Formula; Method; Bulk modulus [GPa]
β-pyrochlore O6Os2Rb; r2SCAN meta-GGA; 137